DFT results

titanium tungsten aluminum carbide (Ti3W3Al2C4) (space group No. 156) by MACE-MPA-0 (machine-learned potential) -> energy of formation -0.56 eV per atom
Zr2SiC (space group P63/mmc) by LAK (remark: doubtful: it includes the strain energy of another functional's geometry) -> energy of formation -0.77 eV per atom
barium iridium chromium oxide (Ba2IrCrO6) (space group No. 225) by PBE+U -> energy of formation -2.33 eV per atom
Ca-Gd-Cd compound CaGd3Cd12 (space group No. 187) by DFT (PBEsol) -> energy of formation -0.29 eV per atom
RbCdCO3F (space group No. 187) by DFT (PBEsol) -> energy of formation -1.76 eV per atom
bismuth tantalum telluride (BiTaTe4) (space group No. 12) by MS0 (remark: doubtful: it includes the strain energy of another functional's geometry) -> energy of formation -0.14 eV per atom
Ta-Mo compound TaMo (space group No. 221) by HSE06 hybrid DFT -> energy of formation -0.21 eV per atom
hafnium gallium selenide (Hf4GaSe8) (space group No. 216) by r2SCAN meta-GGA -> energy of formation -1.33 eV per atom
Ir-Co compound IrCo8 (space group No. 139) by vdW-DF-cx (remark: doubtful: it includes the strain energy of another functional's geometry) -> energy of formation 0.04 eV per atom
calcium palladium indium germanide (CaPdInGe) (space group No. 160) by r2SCAN meta-GGA -> energy of formation -0.53 eV per atom
Fe-Sn compound Fe7Sn (space group No. 139) by PET-OMat-S (machine-learned potential) -> energy of formation 0.04 eV per atom
AsS (space group No. 164) by MACE-MPA-0 (machine-learned potential) (remark: doubtful: it includes the strain energy of another functional's geometry) -> energy of formation -0.04 eV per atom [experiment: AsS (realgar (α), P21/c): formation enthalpy = -36.4 kJ/mol (298 K)]